{"compound": "BCl3 adsorbed on bare TiN(111), ending in Ti", "system": "coverage 1.08 per nm², intact", "method": "rev-vdW-DF2", "remark": "at best metastable, as a reacted form is lower in r2SCAN+rVV10", "shortest bond from adsorbate Cl to surface Ti [Å]": 2.49}